DFT results

| crystal | symmetry | theory | result |
|---|---|---|---|
| trigonal Y₂Ni₃PtGa₂ | #156 | r2SCAN meta-GGA | Ga 4s PDOS per atom integrated over occupied states 1.2; band center ε_4s − EF of occupied Ga states -7.24 eV; Ga 4p PDOS per atom integrated over occupied states 2.5; band center ε_4p − EF of occupied Ga states -3.20 eV |
| rhombohedral Mg₁₂IrIn₆ | #148 | r2SCAN meta-GGA | CIE L* 90; colour parameter a* 0.00; CIELAB b* 0.00; C* (CIELAB color) 0.00 |